Computed values

According to r²SCAN, rhombohedral ordered Cs0.5K0.5OsF6 [R-3m, #166] has a total magnetic moment per atom of 0.4 Bohr magnetons per atom.